First-principles data

DFT-PBEsol run on Si(110)–H surface, band of the Si-H stretch of SiH bonded to three Si (2 modes per cell) at the reacting site before the step H* + H* → H2(g) (at two bonded surface atoms (Si-H and Si-H)), A_cell = 1.3 nm² finished: harmonic wavenumber (intensity-weighted mean) = 2083 cm-1